Computed values

PBEsol gives Al2Rh2Ni3Ag (space group P-4m2) an a-axis lattice constant of 3.981 angstrom, a unit cell dimension c of 6.422 angstrom, a theoretical density of 8.872 g/cc, a mean distance to the closest neighbouring atom of 2.515 angstrom, a mean separation ⟨d⟩ between aluminum and its 12 closest neighbors of 2.592 angstrom and a mean separation ⟨d⟩ between rhodium and its 12 closest neighbors of 2.645 angstrom. optB88-vdW gives a two-dimensional crystal of CdPb3SSe3 (space group Imm2, No. 44) (N = 2 layers) (remark: doubtful) an IP of 4.69 eV. PBEsol+DMFT gives a thin (0001)-oriented layer of CoRu4 (~11 Å thick ({111} of the parent cubic lattice), outermost Ru replaced by Ir) a long-time d-shell moment in the paramagnet (maximum over sites) of 0.527 Bohr magnetons, a max. instantaneous d moment of 1.589 Bohr magnetons and a quasiparticle mass enhancement 1/Z of 1.382. BEEF-vdW gives a v_Zn[0] center (site 1 of 3) in AlGe3Sr2Zn4 (space group P-4m2, No. 115) (30-atom supercell, elemental reference states) (remark: doubtful: it includes the strain energy of another functional's geometry) a defect formation energy of 0.71 eV. r²SCAN gives a v_Te[0] center (site 7 of 7) in Cd2Pb4SnTe7 (space group Cm, No. 8) (42-atom supercell, elemental reference states) a defect formation energy of 2.23 eV. PBEsol predicts that a Mg_Ga center in CGaMo2 MAX phase (site fraction 1/8) has an electronic DOS in a window of about ±0.4 eV centered on the Fermi energy of 0.564 states/eV per atom. HSE06 gives La3O6Y (space group Cm, No. 8) (remark: doubtful) a direction-averaged hole mass mh (harmonic mean) of 2.072 m_e. r²SCAN gives a neutral Sb vacancy (next to 2 Al and 2 Ga) in Ga4Al2P3Sb3 (space group Pm) (24-atom cell) a calculated gap between the highest occupied and lowest unoccupied levels of 0.000 eV.